First-principles data

Crystal & Space group & Functional & Result \\
\hline
TiTaC$_{2}$ & P4/mmm, No. 123 & DFT (PBE) & V/N 10.7 A^3/atom \\
ScBi2GaO6 & R-3 & DFT (PBEsol) & elastic-constant Debye temperature T$_{D}$ 402.1 K \\